First-principles data

Sc2RhGeSi (C2/m), (0 0 1) facet, film thickness 8.4 Å
functional: DFT-HSE06
theoretical electronic band gap: 0.0 eV

ordered Zr0.5Ti0.5Se2, ultrathin sheet
functional: SCAN
conduction band minimum below the vacuum level: 5.4 eV

Ba4AgZn intermetallic (P4/mmm), cadmium replacing zinc, 1 out of 4
functional: vdW-DF2
remark: doubtful: it includes the strain energy of another functional's geometry
substitution energy E_sub: -0.1 eV

rubidium potassium niobium oxide (Rb2KNbO4) (I-42m), barium replacing potassium, 1 out of 4
functional: PET-OMat-S+D3(BJ) (machine-learned potential)
substitution energy E_sub: -1.1 eV

Ca2Pd2Ga intermetallic (C2/c)
functional: DFT-PBEsol
N(E) within ~0.2 eV of EF: 0.353 states/eV per atom

NbPd3Zn2 (P4/mmm), (110) surface, 6.0 Å film
functional: DFT-r2SCAN
surface energy: 1.8 J/m²

calcium iridium boride (CaIr2B2) (Fddd), (0 1 0) facet, film thickness 9.2 Å
functional: vdW-DF-cx
E_vac − EF: 4.2 eV

cubic antiperovskite Na3TeH, bismuth replacing tellurium, 1 out of 8
functional: r²SCAN+rVV10
M_tot per cell: 1 Bohr magnetons
largest on-site spin moment: 0.490 Bohr magnetons